Simulation summary

orthorhombic K3NbSe2Te2 (space group Fmm2) / HSE / theoretical energy band gap 2.0 eV
beta-Y2NCl3 (space group C2/m), +2.4% uniaxial strain along [010], other dimensions held / HSE / theoretical energy band gap 3.1 eV